* GaSnSr (P6$_{3}$/mmc): vdW-DF-C09 softest optical mode frequency at q = 0 (negative if unstable) 41.32 cm-1